Calculated properties

Q: What does transition-state theory on rev-vdW-DF2//r2SCAN+rVV10 give for the reaction GaMe3 → GaMe2* + Me* (GaMe3 = trimethylgallium) at a full inhibitor layer of aniline (bound by aniline → C6H6N* + ½ H2; 2.6 per nm²) on bare Mo(110) (1.54 nm² cell, gas at 10 Pa) (remark: not checked against measurements; an unconfirmed saddle; its electronic state is in doubt; the inhibitors move aside, over an unknown barrier; with estimated vibrations)?
A: The log10 of the rate constant of the reaction from the adsorbed state in s⁻¹ (250 °C) is -9.2.

Q: What does RPBE//r2SCAN+rVV10 give for the reaction HF(g) → F(surface) + 1/2 H2(g) on initially unpassivated, dimerized diamond (100) in the symmetric (2×1) structure, after adsorbing 4.0 fluorine atoms per nm² (1.01 nm^2 surface supercell) (remark: r2SCAN+rVV10 missed its lab check on metals; r2SCAN+rVV10's magnetism here may be an artefact)?
A: The mean reaction energy (from zero up to this coverage) is -0.80 eV.

Q: What does PBE0-D3(BJ) give for the gas-phase reaction SeCl → Se + Cl?
A: The bond dissociation enthalpy at 298 K is 273.9 kJ/mol and the reaction entropy at 298 K and 1 bar is 97 J/(mol K).

Task: estimate the HSE06 on r2SCAN geometries result for an In atom (bonded to 5 O; 2.99 Å from the defect) at an O vacancy (charge +2; the missing O was bonded to 1 In, 1 Ga and 2 Zn; nearest metals Zn at 1.9 Å, Ga at 2.1 Å, Zn at 2.5 Å, In at 3.0 Å and Ga at 3.1 Å) in InGaZnO4 (amorphous) (remark: such values missed their lab check, which had only other elements; a learned potential made the glass).
Answer: quadrupole coupling C_Q of ¹¹⁵In -156 MHz

Task: estimate the DD-RSH-CAM result for interstitial Ru in HfSiO4 [I41/amd] (remark: a lower state may be missing; this method missed its lab check on levels).
Answer: zero phonon line (hole capture at charge +1) 5.10 eV, relaxation energy (hole capture at charge +1) 1.89 eV, mean phonon energy (hole capture at charge +1) 62 meV, lower bound on the Huang Rhys factor (hole capture at charge +1) 30.4, classical barrier to nonradiative capture (hole capture at charge +1) 1.37 eV and emission peak if radiative (hole capture at charge +1) 3.21 eV

Task: estimate the RPBE result for an ordered alloy formed by replacing 1 out of every 4 Ga atoms with Al in gallium nitride (GaN) [P6_3mc, hexagonal] (wurtzite phase, neutral Ga3AlN4 cell with P3m1 symmetry, Al ordered in complete (0001) layers, under uniaxial tensile stress along [0001]).
Answer: true tensile stress (at 13.8% tensile strain) 28.0 GPa and true tensile stress (at 15% tensile strain) 26.7 GPa

Task: estimate the PBEsol on HSE06 geometries result for the C interstitial in monoclinic zirconium dioxide [P2_1/c, monoclinic] (charge +1, spin 1/2, about C1 symmetry, nucleus: O with 4 Zr at 2.10 to 2.26 Å, 2.57 Å from the atom with the most spin) (remark: this charge is never the stable one).
Answer: isotropic ¹⁷O hyperfine coupling a -14.2 MHz, axial ¹⁷O hyperfine coupling b (A∥ = a + 2b) -2.85 MHz, quadrupole coupling eQVzz/h of ¹⁷O -0.89 MHz and net spin on the atom (in its Voronoi cell) 0.020 electrons

Q: What does r2SCAN ΔSCF on r2SCAN+rVV10 geometries give for a Cl atom (in AlClH2N; bonded to Al) of the adsorbed product of the step O-AlCl2* + NH3 → O-AlCl(NH2)* + HCl (earlier: AlCl3 monomer binds at O-H and loses Cl as HCl) on hydroxylated α-cristobalite SiO2(101) (single silanols, 4.9 OH/nm²) (0.61 nm⁻² coverage) (remark: its lab check passed, but had no case like this; the product may have lower forms)?
A: The core-level Cl 2p3/2 binding energy (from the vacuum level of the adsorbate-free surface, calibrated to one measured line) is 205.06 eV.

Q: What does r2SCAN give for an Au atom occupying a Zn lattice site in wurtzite zinc oxide (q = -1, Au displaced from the lattice site after relaxation)?
A: The distance from Au to O (the nearest O among the neighbors of Au and of its starting site) is 2.06 Å, the stretching force constant between Au and O (the nearest O among the neighbors of Au and of its starting site) is 11.0 eV/Å², the distance from Au to O (the 2nd nearest O among the neighbors of Au and of its starting site) is 2.07 Å, the stretching force constant between Au and O (the 2nd nearest O among the neighbors of Au and of its starting site) is 10.3 eV/Å², the distance from Au to Zn (the nearest Zn among the neighbors of Au and of its starting site) is 2.57 Å and the stretching force constant between Au and Zn (the nearest Zn among the neighbors of Au and of its starting site) is 4.4 eV/Å².

Task: estimate the optB88-vdW//rev-vdW-DF2 result for Co/Si-terminated CoSi(100) with adsorbed SiClF2 (remark: the same calculation in rev-vdW-DF2 missed its lab check).
Answer: formation energy (against HF(g), SiH4(g), HCl(g) and H2(g)) -4.73 eV

Q: What does optB88-vdW//rev-vdW-DF2 give for the reaction Rh(CH2CHCH2)(CO)2(g) + Al(CH3)3(g) + 4/3 H2(g) → RhAl(s) + 11/9 CH3CHCH2(g) + 2 CO(g) + 7/3 CH4(g) (remark: this method missed its lab check, putting depositions too far uphill)?
A: The electronic reaction energy is -2.73 eV, the reaction free energy with each gas at 1 bar (200 °C) is -3.74 eV, the reaction free energy with each gas at 1 bar (300 °C) is -3.98 eV and the reaction free energy with each gas at 1 bar (400 °C) is -4.21 eV.

Task: estimate the binary-encounter-Bethe (BEB) theory on Hartree-Fock orbitals with an ωB97M-V threshold result for gaseous SnF3Cl (name: chlorotrifluorotin) (remark: not checked against measurements).
Answer: total electron-impact ionization cross section at 200 eV 7.08 Å², total electron-impact ionization cross section at 500 eV 4.49 Å² and total electron-impact ionization cross section at 1000 eV 2.81 Å²

Task: estimate the r2SCAN result for the H interstitial next to a Si atom occupying an Al lattice site in alpha-aluminum oxide (charge 0, C1 symmetry, atom: the defect's H, with 1 Si as neighbours) (remark: the structure may be metastable in r2SCAN).
Answer: single-atom (Einstein) wavenumber (stiffest axis, with all other atoms held) 2727 cm-1, single-atom (Einstein) wavenumber (middle axis, with all other atoms held) 1124 cm-1 and single-atom (Einstein) wavenumber (softest axis, with all other atoms held) 1093 cm-1

Task: estimate the ωB97X-D3(BJ) result for gaseous AsHBr⁻ (singlet, anion of: bromohydridoarsenic).
Answer: Hirshfeld charge on the As atom -0.52 e, Hirshfeld charge on the H atom -0.09 e and Hirshfeld charge on the Br atom -0.39 e

Task: estimate the RPBE result for substitutional Ti at the Al site of the Σ5 (310)[001] symmetric tilt grain boundary in CsCl-type RuAl (A = 0.84 nm² per solute) (remark: not checked against measurements).
Answer: Rice-Wang change in the work of separation per solute atom (negative if embrittling) (solute at its most stable site on either fracture surface) -0.02 eV

Task: estimate the harmonic transition-state theory on rev-vdW-DF2 result for MoO2(NH)Br* decomposition to MoO2(NH)* + Br* over Mo/N-terminated β-Mo2N(001) (remark: this method missed its lab check on barriers; the program warned about an electronic state).
Answer: log10 of the forward rate constant in s⁻¹ (200 °C) 11.9, log10 of the forward rate constant in s⁻¹ (300 °C) 12.1, log10 of the forward rate constant in s⁻¹ (400 °C) 12.2 and log10 of the backward rate constant in s⁻¹ (300 °C, per site at unit coverages) 10.5